Calculated properties

gaseous LaH(tBu)2, name: bis(tert-butyl)hydridolanthanum; ωB97M-V//ωB97X-D3(BJ) (remark: not checked against measurements); vertical ionization energy 7.02 eV; adiabatic ionization energy 6.14 eV; vertical electron affinity 0.19 eV; adiabatic electron affinity (the anion is rearranged) 0.44 eV; anion vertical detachment energy (the anion is rearranged) 0.54 eV
gaseous BBr3(PMe3), name: tribromo(trimethylphosphine)boron; CCSD(T)//ωB97X-D3(BJ) (remark: not checked against measurements); vertical ionization energy 9.36 eV; adiabatic ionization energy 8.92 eV; adiabatic electron affinity (the anion is in loosely held pieces) 0.46 eV; anion vertical detachment energy (the anion is in loosely held pieces) 3.19 eV
gaseous Pt(OH)(acac), name: (acetylacetonato)(hydroxo)platinum; r2SCAN-D4//ωB97X-D3(BJ) (remark: not checked against measurements); vertical ionization energy 7.84 eV; adiabatic ionization energy 7.50 eV; vertical electron affinity 1.05 eV; adiabatic electron affinity 1.52 eV; anion vertical detachment energy 2.15 eV
gaseous La(NH2)(OiPr)2, name: amidodiisopropoxolanthanum; r2SCAN-D4//ωB97X-D3(BJ) (remark: not checked against measurements); vertical ionization energy 7.64 eV; adiabatic ionization energy 7.18 eV; vertical electron affinity 0.38 eV; adiabatic electron affinity 0.48 eV; anion vertical detachment energy 0.56 eV
gaseous BMe2(Me-amd), name: (N,N'-dimethylacetamidinato)dimethylborane; r2SCAN-D4//ωB97X-D3(BJ) (remark: not checked against measurements); vertical ionization energy 7.78 eV; adiabatic ionization energy 7.43 eV
gaseous Ru(vtms)(CO)4, name: tetracarbonyl(vinyltrimethylsilane)ruthenium; PBE0-D3(BJ)//ωB97X-D3(BJ) (remark: not checked against measurements); vertical ionization energy 8.02 eV; adiabatic ionization energy 7.24 eV; adiabatic electron affinity 0.84 eV; anion vertical detachment energy 2.01 eV
gaseous Ta(CH2SiMe3)Cl4, name: tetrachloro(trimethylsilylmethyl)tantalum; B2GP-PLYP-D3(BJ)//ωB97X-D3(BJ) (remark: not checked against measurements); vertical ionization energy 10.15 eV; vertical electron affinity 1.81 eV; adiabatic electron affinity 2.09 eV; anion vertical detachment energy 2.36 eV
gaseous GaF3(SMe2), name: (dimethyl sulfide)trifluorogallium; CCSD(T)//ωB97X-D3(BJ) (remark: not checked against measurements); vertical ionization energy 11.25 eV; adiabatic ionization energy (the cation is in loosely held pieces) 9.63 eV; adiabatic electron affinity (the anion is in loosely held pieces) 1.19 eV; anion vertical detachment energy (the anion is in loosely held pieces) 4.99 eV
gaseous PH2(hmds), name: (bis(trimethylsilyl)amino)phosphine; PBE0-D3(BJ)//ωB97X-D3(BJ) (remark: not checked against measurements); vertical ionization energy 8.47 eV; adiabatic ionization energy 7.33 eV
gaseous Zr(OMe)4, name: tetramethoxozirconium; CCSD(T)//ωB97X-D3(BJ) (remark: not checked against measurements); vertical ionization energy 9.77 eV; adiabatic ionization energy 9.13 eV
gaseous NiCl2(NCMe), name: (acetonitrile)dichloronickel; CCSD(T)//ωB97X-D3(BJ) (remark: not checked against measurements); vertical ionization energy 9.92 eV; adiabatic ionization energy 9.59 eV; vertical electron affinity 1.98 eV; anion vertical detachment energy (the anion is in loosely held pieces) 3.66 eV
gaseous Co(SiH3)(CO)3, name: tricarbonyl(silyl)cobalt; ωB97M-V//ωB97X-D3(BJ) (remark: not checked against measurements; unsure, as CCSD(T) disagrees; the double hybrid and the other functionals disagree); vertical ionization energy 7.92 eV; adiabatic ionization energy (the cation is rearranged) 7.13 eV
gaseous CoCp(CO)(OH2), name: aqua(carbonyl)(cyclopentadienyl)cobalt; r2SCAN-D4//ωB97X-D3(BJ) (remark: not checked against measurements; a ground state's spin is unsure); vertical ionization energy 6.63 eV; adiabatic ionization energy 6.12 eV; adiabatic electron affinity (the anion is in loosely held pieces) 1.24 eV
gaseous PdH(hfac), name: (hexafluoroacetylacetonato)hydridopalladium; r2SCAN-D4//ωB97X-D3(BJ) (remark: not checked against measurements); vertical ionization energy 9.43 eV; adiabatic ionization energy (the cation is rearranged) 7.92 eV; vertical electron affinity 2.20 eV; adiabatic electron affinity 2.50 eV; anion vertical detachment energy 3.17 eV
gaseous Cr(CO)4(PH3), name: tetracarbonyl(phosphine)chromium; B2GP-PLYP-D3(BJ)//ωB97X-D3(BJ) (remark: not checked against measurements; the double hybrid and the other functionals disagree; this method's vertical and adiabatic electronic energies are in an impossible order, so at least one is poor); vertical ionization energy 8.47 eV
gaseous SiF2(OtBu), name: (tert-butoxo)difluorosilicon; CCSD(T)//ωB97X-D3(BJ) (remark: not checked against measurements); vertical ionization energy 8.96 eV; adiabatic ionization energy 7.42 eV; vertical electron affinity 1.05 eV; adiabatic electron affinity 1.98 eV; anion vertical detachment energy 2.93 eV
gaseous Ru(CO)3(NH3), name: amminetricarbonylruthenium; CCSD(T)//ωB97X-D3(BJ) (remark: not checked against measurements); vertical ionization energy 7.63 eV; adiabatic ionization energy 6.86 eV; vertical electron affinity 0.36 eV; adiabatic electron affinity 0.64 eV; anion vertical detachment energy 1.22 eV
gaseous CoCp(CO)(CNMe), name: carbonyl(cyclopentadienyl)(methyl isocyanide)cobalt; PBE0-D3(BJ)//ωB97X-D3(BJ) (remark: the double hybrid and the other functionals disagree); vertical ionization energy 6.32 eV
gaseous MoCp(OH)2, name: (cyclopentadienyl)dihydroxomolybdenum; CCSD(T)//ωB97X-D3(BJ) (remark: not checked against measurements; a ground state's spin is unsure); vertical ionization energy 6.45 eV; adiabatic ionization energy 6.18 eV; vertical electron affinity 0.24 eV; adiabatic electron affinity 0.90 eV
gaseous GeCl2(NMe2), name: dichloro(dimethylamido)germanium; CCSD(T)//ωB97X-D3(BJ) (remark: not checked against measurements); vertical ionization energy 8.23 eV; vertical electron affinity 2.18 eV; adiabatic electron affinity 3.07 eV; anion vertical detachment energy 4.01 eV
gaseous TiH(vinyl)3, name: hydridotrivinyltitanium; B2GP-PLYP-D3(BJ)//ωB97X-D3(BJ) (remark: not checked against measurements); vertical ionization energy 9.08 eV; adiabatic ionization energy (the cation is rearranged) 5.83 eV; adiabatic electron affinity (the anion is rearranged) 0.83 eV; anion vertical detachment energy (the anion is rearranged) 1.46 eV
gaseous Ru(NH2)(hfac)(CO)2, name: amidodicarbonyl(hexafluoroacetylacetonato)ruthenium; ωB97M-V//ωB97X-D3(BJ) (remark: not checked against measurements); vertical ionization energy 8.62 eV; adiabatic ionization energy 7.93 eV; vertical electron affinity 1.26 eV; adiabatic electron affinity 2.02 eV
gaseous Cu(MeCp)2, name: bis(methylcyclopentadienyl)copper; B2GP-PLYP-D3(BJ)//ωB97X-D3(BJ) (remark: not checked against measurements); vertical ionization energy 6.43 eV; vertical electron affinity 2.14 eV; adiabatic electron affinity 2.57 eV
gaseous CoFCl(tmeda), name: chlorofluoro(tetramethylethylenediamine)cobalt; r2SCAN-D4//ωB97X-D3(BJ) (remark: not checked against measurements); vertical ionization energy 7.17 eV; adiabatic ionization energy 6.90 eV; adiabatic electron affinity (the anion is in loosely held pieces) 0.42 eV; anion vertical detachment energy (the anion is in loosely held pieces) 2.60 eV
gaseous Zr(OMe)4(NCMe), name: (acetonitrile)tetramethoxozirconium; r2SCAN-D4//ωB97X-D3(BJ) (remark: not checked against measurements); vertical ionization energy 7.94 eV; adiabatic ionization energy 7.57 eV; anion vertical detachment energy (the anion is rearranged) 2.46 eV
gaseous YCl2(OSiMe3), name: dichloro(trimethylsiloxo)yttrium; ωB97M-V//ωB97X-D3(BJ) (remark: not checked against measurements); vertical ionization energy 10.22 eV; adiabatic ionization energy 9.18 eV; vertical electron affinity 0.95 eV; adiabatic electron affinity 1.11 eV; anion vertical detachment energy 1.39 eV
gaseous AsH(NEt2)2, name: bis(diethylamino)arsine; PBE0-D3(BJ)//ωB97X-D3(BJ) (remark: not checked against measurements); vertical ionization energy 7.28 eV; adiabatic ionization energy 6.93 eV
gaseous ScCp2(SH), name: bis(cyclopentadienyl)(sulfanyl)scandium; r2SCAN-D4//ωB97X-D3(BJ) (remark: not checked against measurements); vertical ionization energy 8.06 eV; adiabatic ionization energy 7.62 eV; vertical electron affinity 0.39 eV; adiabatic electron affinity 0.65 eV; anion vertical detachment energy 0.64 eV
gaseous SeCl(NiPr2), name: chloro(diisopropylamido)selenium; PBE0-D3(BJ)//ωB97X-D3(BJ) (remark: not checked against measurements); vertical ionization energy 8.29 eV; adiabatic electron affinity (the anion is in loosely held pieces) 1.75 eV; anion vertical detachment energy (the anion is in loosely held pieces) 3.95 eV
gaseous Mo(CO)4(py), name: tetracarbonyl(pyridine)molybdenum; B2GP-PLYP-D3(BJ)//ωB97X-D3(BJ) (remark: not checked against measurements); vertical ionization energy 7.49 eV; adiabatic ionization energy 7.28 eV; vertical electron affinity 1.00 eV; adiabatic electron affinity 1.16 eV; anion vertical detachment energy 1.31 eV
gaseous Cu(acac)(C2Me2), name: (acetylacetonato)(2-butyne)copper; r2SCAN-D4//ωB97X-D3(BJ) (remark: not checked against measurements); vertical ionization energy 7.43 eV
gaseous Hf(NMe2)3(OSiH3), name: tris(dimethylamido)(siloxo)hafnium; ωB97M-V//ωB97X-D3(BJ) (remark: not checked against measurements); vertical ionization energy 7.98 eV; adiabatic ionization energy 7.19 eV